DFT results

individual platinum atom adsorbed on the (111) surface of silver under an equibiaxial compressive strain of 3%
functional: r²SCAN+rVV10
shortest interatomic distance to Ag at the equilibrium adsorption site (lowest in energy): 2.57 Å
height h at the preferred adsorption site, above the top atom of the clean surface: 1.93 Å
Bader charge at the lowest-energy site: -0.43 e
absolute value of the Hirshfeld-projected spin moment on the adatom, most stable site: 0.00 μ_B